## normal spinel Mg₂O₄Sn
r²SCAN results
optical dielectric constant: 3.51
ionic permittivity: 5.69
n: 1.87
optical anisotropy Δn: 0.000
reflectance R (hν < Eg): 0.092
electronic contribution to the polarizability: 8.56 Å³ per formula unit